Computed values

We ran DFT-PBEsol on substitutional Mn on the Pt site at the 1/2⟨110⟩ 60° dislocation in platinum (space group Fm-3m) (Burgers vector 1/2⟨110⟩, line along ⟨110⟩, glide plane (111), one defect per 8.3 Å of line) and found that its nearest-neighbor distance of Mn in the bulk is 2.73 Å, its q_Löwdin(Mn), bulk is 0.57 e and its local magnetic moment of Mn in the bulk host (Hirshfeld partitioning) is 3.53 Bohr magnetons.